harmonic transition-state theory on optB88-vdW//rev-vdW-DF2 predicts that the elementary step RuCl4* → RuCl3* + Cl* on C2H5-covered Ru(0001) with 4.9 preadsorbed C2H5 per nm² (surface cell area 1.02 nm²) (remark: the same calculation in rev-vdW-DF2 missed its lab check on clean surfaces' barriers; the layer rearranges into a higher form than its reference, and a lower one may exist; the layer has a lower arrangement that the search missed; the barrier may be too high, as the path starts above the reactants' lowest state; the search may have missed a lower arrangement of the layer; may be too fast, as any rise to the separated fragments isn't counted) has a log10 of the forward rate constant in s⁻¹ (200 °C) of 2.8, a log10 of the forward rate constant in s⁻¹ (300 °C) of 4.5 and a log10 of the forward rate constant in s⁻¹ (400 °C) of 5.7. r2SCAN gives vacancy-assisted Ca migration in NbB2 (niobium diboride) (#191) (substituting for Nb, as a complex with a vacant Nb site) (remark: not checked against measurements; the ideal crystal is unstable in this method; activation energies built on it missed their lab check) a migration barrier (within the (001) plane) of 6.16 eV, a upper bound on the migration barrier (in all three dimensions) of 9.38 eV and a top of the highest hop in which the guest moves (above the lowest guest-vacancy pair) of 4.60 eV.